First-principles data

| crystal | space group | case | method | remark | density of states N(E) averaged over approximately EF ± 0.2 eV [states/eV per atom] |
|---|---|---|---|---|---|
| Lu2Pt2BiSb | R3m, no. 160 | - | DFT (PBE) | doubtful | 0.024 |
| Ta | Im-3m | (111) surface, 3.8 Å film | DFT (LDA) | - | 1.033 |
| titanium nitride (TiN) | - | (001) surface plane, slab thickness = 10.5 Å | DFT (PBEsol) | - | 0.412 |
| BaCu2As2(101) surface | I4/mmm, no. 139 | slab thickness = 11.8 Å | MS2 | - | 0.454 |